Computed values

r²SCAN run on MgCo₆GaC₂ (space group Fm3̄m, No. 225), -3% uniaxial strain parallel to [111] finished: DOS within ~0.2 eV of E_F = 0.490 states/eV per atom, spin polarization P close to the Fermi level = 26.74 %, maximum spin magnetic moment on a single atom = 0.949 Bohr magnetons
AM05 run on HfMoCN (space group R3m, No. 160) finished: DOS within ~0.2 eV of E_F = 0.367 states/eV per atom, mean magnitude of the group velocity on the Fermi surface = 5.396 10⁵ m/s
GGA-PBEsol run on ordered Tl₂Se₂.₅Te₀.₅ (space group I4/m, No. 87) finished: DOS within ~0.2 eV of E_F = 0.515 states/eV per atom
vdW-DF3-opt2 run on Sr₂IrRhZn₄ (space group Amm2, No. 38) finished: DOS within ~0.2 eV of E_F = 0.518 states/eV per atom
MS0 run on Zr₆C (space group P3̄1m, No. 162) finished: DOS within ~0.2 eV of E_F = 0.796 states/eV per atom
HSE06+D3(BJ) run on AgF₂ (space group Cmce, No. 64), +0.5% (010) biaxial strain finished: DOS within ~0.2 eV of E_F = 0.388 states/eV per atom, strain energy per atom = 0.256 meV atom⁻¹, mean in-plane stress σ_∥ (positive = tensile) = 0.634 GPa
DFT-LDA run on MnRh₂Sb (space group I4/mmm, No. 139) finished: DOS within ~0.2 eV of E_F = 0.406 states/eV per atom, mean magnitude of the group velocity on the Fermi surface = 4.462 10⁵ m/s, spin polarization P close to the Fermi level = 5.78 %, maximum spin magnetic moment on a single atom = 3.351 Bohr magnetons, E_MAE (easy axis > 0) = -0.239 meV atom⁻¹, magnetocrystalline anisotropy constant K (K > 0 for an easy axis) = -2.639 MJ/m³
DFT-LDA run on VNb₂CN₂ (space group P3̄m1, No. 164) finished: DOS within ~0.2 eV of E_F = 0.599 states/eV per atom
GGA-PBEsol run on Sr₂RhCoSi₂ (space group P4̄m2, No. 115), +1.2% (001) biaxial strain finished: DOS within ~0.2 eV of E_F = 0.556 states/eV per atom, mean in-plane stress σ_∥ (positive = tensile) = 1.573 GPa
HSE run on Ta₆IrRh (space group Pm3̄, No. 200) finished: DOS within ~0.2 eV of E_F = 0.281 states/eV per atom, Hill-averaged shear modulus G_H = 134.9 GPa, VRH Young's modulus = 343.8 GPa, c11 = 515.5 GPa, c12 = 122.5 GPa, c44 = 104.5 GPa
DFT-LDA run on CoPt₂Ni₅ (space group I4/mmm, No. 139) finished: DOS within ~0.2 eV of E_F = 1.460 states/eV per atom, spin polarization P close to the Fermi level = -62.25 %, maximum spin magnetic moment on a single atom = 1.812 Bohr magnetons
HSE run on PdAuAl2 (space group P-3m1), on the lattice of PdAuIn2 finished: DOS within ~0.2 eV of E_F = 0.372 states/eV per atom, mean magnitude of the group velocity on the Fermi surface = 9.976 10⁵ m/s
HSE run on Pb₂HgSeTe₂ (space group I4/mmm, No. 139) finished: DOS within ~0.2 eV of E_F = 0.096 states/eV per atom
r²SCAN run on LaRhPtSi₂ (space group P4/nmm, No. 129) finished: DOS within ~0.2 eV of E_F = 0.366 states/eV per atom, Hill-averaged shear modulus G_H = 75.43 GPa, VRH Young's modulus = 194.4 GPa, c11 = 254.1 GPa, c12 = 97.16 GPa, c13 = 114.7 GPa
HSE run on NpPd2Si2 (space group I4/mmm), +3.6% biaxial strain in the (110) plane (remark: not the ground state) finished: DOS within ~0.2 eV of E_F = 0.463 states/eV per atom, spin polarization P close to the Fermi level = 10.61 %, strain energy per atom = 23.41 meV atom⁻¹, mean in-plane stress σ_∥ (positive = tensile) = 6.106 GPa
r2SCAN-L run on ThSi2-type YSi2 (space group I41/amd), +3.6% biaxial strain in the (001) plane, other dimensions held finished: DOS within ~0.2 eV of E_F = 0.455 states/eV per atom, strain energy per atom = 26.84 meV atom⁻¹, mean in-plane stress σ_∥ (positive = tensile) = 5.693 GPa
TPSS run on Zr3GaC (space group Pm-3m) finished: DOS within ~0.2 eV of E_F = 0.466 states/eV per atom
optB88-vdW run on PtPdSi2 (space group P21/m), -2% biaxial strain in the (100) plane finished: DOS within ~0.2 eV of E_F = 0.252 states/eV per atom, strain energy per atom = 9.595 meV atom⁻¹, mean in-plane stress σ_∥ (positive = tensile) = -4.874 GPa
GGA-PBEsol run on LaLuSb₂ (space group P4/mmm, No. 123) finished: DOS within ~0.2 eV of E_F = 0.140 states/eV per atom, Hill-averaged shear modulus G_H = 34.29 GPa, VRH Young's modulus = 86.55 GPa, c11 = 104.5 GPa, c12 = 63.31 GPa, c13 = 13.86 GPa
GGA-PBEsol run on CoPt₂Cu₃ (space group Pmmm, No. 47) finished: DOS within ~0.2 eV of E_F = 0.716 states/eV per atom, spin polarization P close to the Fermi level = -47.12 %, Hill-averaged shear modulus G_H = 80.19 GPa, VRH Young's modulus = 213.7 GPa, maximum spin magnetic moment on a single atom = 1.895 Bohr magnetons, Poisson's ratio from the Hill-averaged bulk and shear moduli = 0.333
SCAN run on AgCO₃ (space group R3̄c, No. 167), +2% (0001) biaxial strain finished: DOS within ~0.2 eV of E_F = 0.479 states/eV per atom
GGA-PBEsol run on RuCo₅Al₄ (space group P4/mmm, No. 123), under 5 GPa pressure finished: DOS within ~0.2 eV of E_F = 0.692 states/eV per atom, spin polarization P close to the Fermi level = 23.23 %, maximum spin magnetic moment on a single atom = 0.714 Bohr magnetons
r²SCAN run on TiCu₂Ga₅ (space group I4/mmm, No. 139), -1% (001) biaxial strain finished: DOS within ~0.2 eV of E_F = 0.260 states/eV per atom, strain energy per atom = 1.462 meV atom⁻¹, mean in-plane stress σ_∥ (positive = tensile) = -1.766 GPa
DFT-LDA run on MnFe₂Al₃ (space group Cmmm, No. 65), under 8 GPa pressure finished: DOS within ~0.2 eV of E_F = 1.025 states/eV per atom, spin polarization P close to the Fermi level = -53.82 %, maximum spin magnetic moment on a single atom = 1.902 Bohr magnetons
r²SCAN run on Ni₇Cu₂ (space group P3̄1m, No. 162), under 12 GPa pressure finished: DOS within ~0.2 eV of E_F = 1.049 states/eV per atom, spin polarization P close to the Fermi level = -70.69 %, maximum spin magnetic moment on a single atom = 0.678 Bohr magnetons
GGA-PBEsol run on Sc₆RuSe₂ (space group P6̄2m, No. 189), under 6 GPa pressure finished: DOS within ~0.2 eV of E_F = 0.920 states/eV per atom
BLYP run on Sc₃HfCd₄ (space group P4/mmm, No. 123), constrained to the Sc₃HfZn₄ lattice finished: DOS within ~0.2 eV of E_F = 1.128 states/eV per atom
r2SCAN+rVV10 run on WPt₂Se₃Te₃ (space group Cm, No. 8), under 4 GPa pressure finished: DOS within ~0.2 eV of E_F = 0.588 states/eV per atom
r²SCAN run on TiMn₂Se₆ (space group P3̄m1, No. 164) finished: DOS within ~0.2 eV of E_F = 0.290 states/eV per atom, spin polarization P close to the Fermi level = 63.92 %, maximum spin magnetic moment on a single atom = 3.385 Bohr magnetons
optB88-vdW run on V₃B₄ (space group Immm, No. 71), -1.5% uniaxial strain parallel to [001] finished: DOS within ~0.2 eV of E_F = 0.419 states/eV per atom
MS2 run on beta-MoGe₂, +2.4% (100) biaxial strain finished: DOS within ~0.2 eV of E_F = 0.236 states/eV per atom, mean magnitude of the group velocity on the Fermi surface = 3.821 10⁵ m/s
vdW-DF-C09 run on Rb₂Al₂PbSn (space group P4mm, No. 99) (remark: doubtful) finished: DOS within ~0.2 eV of E_F = 0.186 states/eV per atom